Simulation summary

PBEsol predicts that the (010) facet of orthorhombic SrAg₂InGa (Imm2) (6.7 Å thick film) has a work function of 3.78 eV.
OFR2 gives a (100)-cut slab of NiAl₂ (thickness ≈ 8 Å, indexed as {100} in the underlying tetragonal cell, Si substituted for the outermost Al) a work function of 4.49 eV.
r2SCAN gives the (001) surface of Pt5Ni7 (C2/m) (5.5 Å film) a work function of 5.05 eV.
PBEsol gives the (110) surface of AuZn4Ga (P4/mmm) (4.8 Å film) a work function of 4.53 eV.
PBEsol gives the (001) surface of Ta4Au (Fmmm) (11.3 Å film) a work function of 4.84 eV.
r2SCAN gives the (11-20) surface of NbIrCo (P63/mmc) (8.4 Å film) a work function of 4.65 eV.
PBEsol predicts that the (101̄0) facet of trigonal Ba₆Pt₂Au (P3̄1m) (13.7 Å thick film) has a work function of 2.34 eV.
PBEsol predicts that the (100) facet of orthorhombic La₅AuSn₂ (Pbam) (12.1 Å thick film) has a work function of 2.54 eV.
PBEsol predicts that the (110) facet of tetragonal Ag₃Cu₇ (P4/mmm) (6.0 Å thick film) has a work function of 4.71 eV.
optB88-vdW gives the (110) surface of NbNi (P4/mmm) (7.6 Å film) a work function of 4.45 eV.
HSE06 gives the (110) facet of cubic ScZrRuIr (F4̄3m) (6.8 Å thick film) a work function of 4.24 eV.
rMS-RPBEl predicts that the (110) facet of tetragonal Ta₂Ru₃ (I4/mmm) (6.7 Å thick film) has a work function of 4.53 eV.
HSE06 predicts that a (001)-cut slab of YbPdZn (thickness: approx. 8 Å) has a work function of 2.65 eV.
PBEsol gives the (101) surface of Rh2Co3 (I4/mmm) (7.7 Å film) a work function of 4.67 eV.
PBEsol gives the (100) surface of PoGa2Se4 (I4/m) (3.8 Å film) a work function of 5.89 eV.
PBEsol predicts that the (100) facet of tetragonal Mn₂Ga₅ (P4/mbm) (13.0 Å thick film) has a work function of 4.25 eV.
r2SCAN gives the (001) facet of cubic Ti₃Cu₂O (P4₁32) (8.3 Å thick film) a work function of 3.83 eV.
r2SCAN predicts that the (001) surface of IrRh8 (I4/mmm) (3.8 Å film) has a work function of 5.25 eV.
r2SCAN predicts that a (110)-cut slab of Ag₃Al₇ (slab thickness ca. 12 Å, Miller indices {551} in the underlying cubic lattice, Sn substitution at the outermost Al positions) has a work function of 4.25 eV.
PBEsol predicts that the (100) surface of Co4Ni5 (I4/mmm) (3.7 Å film) has a work function of 4.60 eV.
optB88-vdW gives the (100) facet of tetragonal SrPdRuGe₂ (I4̄m2) (8.4 Å thick film) a work function of 4.00 eV.
HSE06 predicts that a (110)-cut slab of SrCa₄Mg (approximately 8 Å thick, indexed in the ordered unit cell, with Ba on the outermost Ca sites) has a work function of 2.52 eV.
r2SCAN gives a (010)-cut slab of La₃Bi₇ (thickness ≈ 13 Å, Sn substituted for the outermost Bi) a work function of 3.36 eV.
PBEsol predicts that the (110) facet of cubic Sr₂InSn (Fm3̄m) (5.6 Å thick film) has a work function of 2.80 eV.